Crystal, Space group, Case, Method, Remark, Result
BaS3, Aea2, +2.4% uniaxial strain along [010], DFT-PBEsol, -, "strain energy 1.524 meV atom⁻¹; σ (uniaxial, tension positive) 0.781 GPa"
ordered InTe0.25Se0.5S0.25, Cm, -, rVV10, -, lowest Γ-point phonon frequency excluding acoustic modes (imaginary reported as negative) 37.02 cm-1
CsRb2InBr3Cl, Pm, -, SCAN+rVV10, -, mixing energy relative to CsRb2InBr4 and CsRb2InCl4 in the P2/m structure 4.698 meV atom⁻¹
ZrPtO4, I41md, on the lattice of TiPtO4, DFT (r2SCAN), without LO-TO splitting, ω_max(Γ) 900 cm-1
ordered Ga0.75Al0.25Sb0.25As0.75, Pmm2, -, hybrid DFT (HSE06), -, formation energy from the elements -0.41 eV per atom
Co2NbSi2, Fmmm, -, DFT-PBEsol, doubtful: it relaxed to a cell whose proportions differ from the given one's by over 8%, average volume per atom 12.5 Å³/atom
Li3MoO3F3, R3, -, DFT (r2SCAN), -, lowest Γ-point phonon frequency excluding acoustic modes (imaginary reported as negative) 162.5 cm-1; one-third of the trace of the high-frequency dielectric tensor 2.846; orientationally averaged refractive index in the long-wavelength limit 1.687; optical anisotropy Δn (n_e − n_o) -0.135
NbCoRuSi2, I-4m2, -, DFT (r2SCAN), -, lowest Γ-point phonon frequency excluding acoustic modes (imaginary reported as negative) 95.75 cm-1